When P21/m AuAl(010) with a flat, clean surface (160 Å² surface cell, cell with β = 92°) is calculated with PBEsol+SOC + Boltzmann transport (remark: the same calculation in r2SCAN missed its lab check on pure metals), the diffuseness 1 - p of electron scattering (share of drift momentum lost, 0 if specular) is 0.223, the added resistivity times thickness per surface of a thick film (averaged over current directions) is 4.68 μΩ cm nm, the added resistivity times thickness per surface of a thick film (current along [100]) is 6.67 μΩ cm nm, the added resistivity times thickness per surface of a thick film (current perpendicular to [100]) is 2.69 μΩ cm nm, the diffuseness 1 - p of electron scattering (share of drift momentum lost, 0 if specular) (before relaxation) is 0.219 and the added resistivity times thickness per surface of a thick film (if it were fully diffuse) is 20.95 μΩ cm nm.
We ran r2SCAN+rVV10 on C2H6 adsorbed on the clean anatase TiO2(101) surface (non-dissociative adsorption, θ = 0.86 nm⁻²) and found that its shortest bond from adsorbate H to surface Ti is 2.51 Å, its largest change in C-H bond length on adsorption is 0.007 Å and its largest change in C-C bond length on adsorption is -0.001 Å.
We ran HISS on O-site F in amorphous In-Ga mixed oxide ([In]:[Ga] = 2:1) (in place of an O atom that had two Ga neighbors at 1.92 and 1.94 Å and one In neighbor at 2.06 Å) (remark: a learned potential made the glass; not checked against measurements; one site in one model; includes a lasting rearrangement of the glass) and found that its transition level below conduction band (+1/-1) is -0.98 eV.
We ran ωB97M-V//ωB97X-D3(BJ) on gas-phase Zn(O2CH)⁺ production via e⁻ + Zn(O2CH)2 → Zn(O2CH)⁺ + O2CH + 2e⁻ (remark: not checked against measurements) and found that its thermochemical threshold energy at 0 K is 12.80 eV.
We ran scalar-relativistic CCSD(T) on an isolated pair of neutral As and Os atoms (lowest electronic state found, relative to the separate atoms) (remark: not checked against measurements) and found that its interaction energy (0.6 Å apart) is 1552.6 eV, its interaction energy (0.7 Å apart) is 858.8 eV, its interaction energy (0.8 Å apart) is 506.2 eV and its interaction energy (0.9 Å apart) is 310.7 eV.
We ran r²SCAN on an ordered alloy with tin at a site fraction x = 1/8 on the silicon sublattice of silicon in Fd-3m (electrically neutral P-43m cell of Si7Sn, shear loading along [11-2] on (111), fully relaxed apart from the imposed shear) and found that its distance between the Si-Sn neighbours that the load stretches most (at 17.5% shear strain) is 2.556 Å, its distance between the Si-Sn neighbours that the load stretches most (at 21% shear strain) is 2.568 Å, its distance between the Si-Sn neighbours that the load stretches most (at 24.5% shear strain) is 2.580 Å, its distance between the Si-Sn neighbours that the load stretches most (at 28% shear strain) is 2.593 Å, its distance between the Si-Sn neighbours that the load stretches most (at 31.5% shear strain) is 2.606 Å and its distance between the Si-Sn neighbours that the load stretches most (at 35% shear strain) is 2.621 Å.
We ran DD-r2SCAN on Ba on Hf's site in monoclinic HfO2 in P21/c (net spin 1 μB at charge +1 and 0 μB at charge 0) (remark: from an extrapolated curve; such values missed their lab check) and found that its relaxation energy (charge +1, from the geometry of charge 0) is 1.22 eV and its Huang Rhys factor (charge +1, from the geometry of charge 0) is 34.
We ran rev-vdW-DF2//r2SCAN+rVV10 on the reaction N-H* + RuO4 → N-RuO3(OH)* on a-Si3N4 surface bearing 4.3 NH2 groups and 4.3 NH groups per nm² (slab cell with a surface area of 1.16 nm²) (remark: not checked against measurements; its edge-sharing tetrahedra may be unusually reactive; its electronic state is in doubt; one patch of a glass that a learned potential made; the slab has a lower form) and found that its reaction energy (from the separated reactants to the adsorbed products) is -0.06 eV.
When As_O in sinoite (disilicon dinitride oxide) is calculated with r²SCAN (remark: this charge state isn't settled), the distance from the As atom to its nearest neighbour, Si (charge +1) is 2.21 Å and the displacement of the As atom from the lattice site (charge +1) is 1.08 Å.
We ran PBE0-D3(BJ)/SMD//B3LYP-D4 with 12 explicit outer waters on [Cu(H2O)6]²⁺ + C2H6O7P2²⁻ = [Cu(C2H6O7P2)(H2O)3] + 3 H2O (aqueous) (ligand, in any protonation state: 1-hydroxyethane-1,1-diphosphonate) (remark: the same calculation in ωB97M-V/SMD missed its lab check; the method's mean absolute error on like measurements is 2.2 log units) and found that its log10 of the binding constant at 25 °C is 10.7.
When GeF⁻ formation by electron attachment to gas-phase GeOF with loss of a neutral oxygen atom is calculated with B2GP-PLYP-D3(BJ)//ωB97X-D3(BJ) (remark: not checked against measurements), the thermochemical threshold energy at 0 K is 2.90 eV.
When lanthanum disilicide in I4_1/amd is calculated with PBEsol + defect scattering theory (remark: not checked against measurements; this defect holds the excess only above a site fraction of about 8e-04 at 400 °C), the residual resistivity per at.% of excess Si (dilute limit, with off-center Si on La's site as the compensating defect) is 13.5 μΩ cm.